| crystal | symmetry | functional | lowest optical phonon at the zone centre (negative if imaginary) [cm⁻¹] |
|---|---|---|---|
| Hf2TiTe6 | #148 | optB88-vdW | 52.56 |